compound	symmetry	system	theory	remark	result
methylated amorphous SiO2 (a model of SiOCH), with 2.8 Si-CH3 and 1.4 OH per nm²	-	(benzene)(1,3-cyclohexadiene)ruthenium adsorbed, 1.45 nm² cell, gas at 10 Pa	transition-state theory on r2SCAN+rVV10	not checked against measurements; one patch of a glass that a learned potential made; the slab may have a lower form	log10 of the equilibrium fractional coverage of the molecular (non-dissociated) precursor state at 250 °C, ignoring its reactions -7.2
P21/c monoclinic phase of Hf0.75Zr0.25O2 with La dopants at 12.5% of cation sites and charge-neutralizing O vacancies at 3.12% of sites	-	relaxed lattice parameters and positions (zero stress), one Hf21Zr7La4O62 SQS, no configurational averaging	r2SCAN+rVV10	-	average clamped static dielectric constant 19.0; smallest principal static relative permittivity, strain-clamped 16.5; intermediate principal static dielectric constant at constant strain 19.6; largest eigenvalue of the static dielectric tensor at fixed strain 21.1
B4MgOs3	Cmcm	r²SCAN geometry, a < c < b setting	r2SCAN + Boltzmann transport with a constant mean free path	this method missed its lab check; the bands' parts of the mean Hall coefficient nearly cancel, so unequal scattering could change even its sign; so anisotropic that a polycrystal's value can lie far from the mean	apparent charge-carrier density from the modulus of the mean Hall constant at 295 K 14.4 ×10²² cm⁻³; Hall mobility per nm of mean free path at 295 K 0.251 cm²/Vs
monoclinic HfO2, space group P21/c	-	lattice-matched to the polar phase's (111) plane under +1% biaxial strain, in its own preferred orientation by energy	DFT (LDA)	not checked against measurements	average clamped static dielectric constant 18.4; static permittivity normal to the film at fixed strain, with its long axis at about 55° to the film's normal, its twofold axis at about 55° to the film's normal and the normal within its obtuse angle 19.5; average ion-clamped dielectric constant ε∞ 5.17; smallest principal static relative permittivity, strain-clamped 15.8; intermediate principal static dielectric constant at constant strain 19.1; largest eigenvalue of the static dielectric tensor at fixed strain 20.3
amorphous indium gallium oxide with an atomic In:Ga ratio of 1:2	-	In atom (with a share of the trapped electrons; neighbours O at 2.21, 2.28, 2.32 and 2.48 Å; nearest metal Ga at 2.95 Å; 1.77 Å from the defect) at an O vacancy (charge 0; the missing O was bonded to 2 In and 2 Ga; nearest metals Ga at 1.8 Å, In at 1.8 Å, Ga at 2.2 Å, In at 2.8 Å and Ga at 3.5 Å)	r2SCAN ΔSCF	not checked against measurements; a learned potential made the glass; includes a lasting rearrangement of the glass	In 3d chemical shift in binding energy, referenced to the average of all In sites in the defect-free film -0.72 eV
amorphous In-Ga-Zn oxide (In:Ga:Zn = 1:1:2)	-	Ga atom (bonded to 4 O; 3.48 Å from the defect) at interstitial H (charge +1; as a hydroxyl; nearest metals Zn at 2.3 Å, Zn at 2.5 Å, Ga at 2.5 Å, In at 2.9 Å and Ga at 3.0 Å)	DFT (r2SCAN)	such values missed their lab check; a learned potential made the glass	⁷¹Ga C_Q 15.9 MHz; quadrupolar asymmetry parameter ηQ 0.50
a-Al2O3 with an OH site density of 7.2 sites/nm²	-	reaction [C5H7O2]* + AlMe2(OiPr) → Me* + [C5H7O2]AlMe(OiPr)* (AlMe2(OiPr) = isopropoxodimethylaluminium) at a full inhibitor layer of acetylacetone (enol) (bound by Hacac + OH* → C5H7O2* + H2O; 3.6 per nm²), less one molecule per cell,, simulation cell cross-section 1.11 nm²	rev-vdW-DF2//r2SCAN+rVV10	not checked against measurements; a higher saddle may lie on the way; one patch of a glass that a learned potential made; the slab has a lower form	transition-state energy referenced to the reactants at infinite separation 0.16 eV; activation energy Ea referenced to the adsorbed state 1.26 eV
platinum silicide	Pnma	substitutional Cu on the Si site	r2SCAN + defect scattering theory	not checked against measurements; the crystal distorts easily, so it may depend on the cell	Δρ0,avg/c in the dilute limit 8.90 μΩ cm per at.%
amorphous In-Zn oxide (In:Zn = 1:1)	-	In atom (bonded to 5 O at 2.05 to 2.57 Å), defect-free, quenched sample 2	DFT (r2SCAN)	such values missed their lab check, which had only other elements; a learned potential made the glass	¹¹⁵In nuclear quadrupole coupling constant (C_Q) 232 MHz; quadrupolar asymmetry parameter ηQ 0.85
isolated Mg⁰–Mg⁰ atom pair	-	lowest electronic state found, classical scattering by the repulsive part of the potential, Mg striking Mg at rest, by laboratory energy	scalar-relativistic r2SCAN	not checked against measurements	cross-section for nuclear stopping at an energy of 200 eV 239 eV Å²; cross-section for nuclear stopping at an energy of 600 eV 398 eV Å²; cross-section for nuclear stopping at an energy of 2000 eV 533 eV Å²; cross-section for nuclear stopping at an energy of 6000 eV 635 eV Å²
gaseous MgCl(SMe)	-	name: chloro(methanethiolato)magnesium	ωB97M-V//ωB97X-D3(BJ)	-	cation energy change on optimisation from the neutral molecule's geometry -0.23 eV; change in anion energy upon geometry optimization from the neutral structure -0.63 eV
a 4-atom Au cluster on bare θ-TaN(0001), ending in Ta	-	unreacted with the surface	r2SCAN+rVV10	this method missed its lab check; the program warned about an electronic state; the slab's magnetism may be an artefact	energy of the heaped or upright form less the flat-lying form 1.32 eV